{"compound": "CoSc2LiC4", "space_group": "Immm, no. 71", "method": "r2SCAN meta-GGA", "remark": "the magnetic order is undecided", "net magnetic moment μ [μB/atom]": 0.00}
{"compound": "CdBiO2Br", "space_group": "Cmcm, no. 63", "method": "r2SCAN+D4", "net magnetic moment μ [μB/atom]": 0.00}
{"compound": "AlBN2", "space_group": "Pmc21, no. 26", "method": "HSE06 hybrid DFT", "net magnetic moment μ [μB/atom]": 0.00}
{"compound": "ZnSb2", "space_group": "P42/ncm, no. 138", "method": "r2SCAN+rVV10", "net magnetic moment μ [μB/atom]": 0.00}
{"compound": "CdCu2O2", "space_group": "I41/amd, no. 141", "method": "HSE06 hybrid DFT", "net magnetic moment μ [μB/atom]": 0.00}
{"compound": "Cu2BaS2", "space_group": "P-3m1, no. 164", "method": "r2SCAN meta-GGA", "net magnetic moment μ [μB/atom]": 0.00}
{"compound": "BaTa2O3(AsO4)2", "space_group": "R-3m", "method": "r2SCAN meta-GGA", "net magnetic moment μ [μB/atom]": 0.00}
{"compound": "PdAsH", "space_group": "Imma, no. 74", "method": "DFT (PBEsol)", "net magnetic moment μ [μB/atom]": 0.00}
{"compound": "CdAu2RbCs", "space_group": "Imm2, no. 44", "method": "r2SCAN meta-GGA", "net magnetic moment μ [μB/atom]": 0.00}
{"compound": "CrCo2O6", "space_group": "C2/m, no. 12", "method": "r2SCAN meta-GGA", "net magnetic moment μ [μB/atom]": 0.00}
{"compound": "Pt2PdLi3", "space_group": "P-3m1, no. 164", "method": "r2SCAN meta-GGA", "net magnetic moment μ [μB/atom]": 0.00}
{"compound": "K2Pb2Ge2O7", "space_group": "P-3", "method": "HSE06+D3", "net magnetic moment μ [μB/atom]": 0.00}
{"compound": "cadmium gallate spinel", "method": "HSE06 hybrid DFT", "net magnetic moment μ [μB/atom]": 0.00}
{"compound": "NaPH2Se4", "space_group": "Fdd2", "method": "r2SCAN+rVV10", "net magnetic moment μ [μB/atom]": 0.00}
{"compound": "NbBiSr2O6", "space_group": "Pc, no. 7", "method": "HSE06 hybrid DFT", "net magnetic moment μ [μB/atom]": 0.00}
{"compound": "Ni9Ba2B6", "space_group": "R-3c, no. 167", "method": "r2SCAN meta-GGA", "net magnetic moment μ [μB/atom]": 0.00}